Calculated properties

DFT (PBEsol) gives holmium vanadium boride (HoVB4) (space group #191) (remark: 4f levels left out) a theoretical band gap Eg of 0.00 eV. HSE06 hybrid DFT gives thallium lead oxide (Tl4PbO3) (space group #8) a theoretical band gap Eg of 0.73 eV. HSE06 hybrid DFT predicts that magnesium titanium tantalum oxide (MgTi2Ta2O10) (space group #136) has a theoretical band gap Eg of 3.88 eV. HSE06 hybrid DFT gives K4(O2)Br2 (space group #139) a theoretical band gap Eg of 2.99 eV. HSE06 hybrid DFT gives Zr4O5N2 (space group #42) a theoretical band gap Eg of 3.81 eV. HSE06 hybrid DFT gives LiNbO3 (LN) (space group #18) a theoretical band gap Eg of 3.89 eV. In the lab, LiNbO3 (R3c) shows a band gap of 3.9 eV. r2SCAN+rVV10 predicts that thorium ruthenium carbide (ThRu3C) (space group #221) has a theoretical band gap Eg of 0.00 eV. DD-r2SCANH predicts that cobalt aluminum oxide (Co3AlO6) (space group #148) has a theoretical band gap Eg of 3.56 eV.